DFT (PBEsol) run on Cd1 K2 S4 Sn1 (space group I-42m) finished: bulk modulus K = 26 GPa
PET-OMAD-S (machine-learned potential) run on Al4 Rh1 Ru3 (space group I4/mmm) finished: bulk modulus K = 201 GPa
DFT (PBEsol) run on Cu1 Na1 S4 Sn1 Zn1 (space group I-4) finished: bulk modulus K = 58 GPa
SevenNet-l3i5 (machine-learned potential) run on Nb1 Ni3 (space group P63/mmc) finished: bulk modulus K = 205 GPa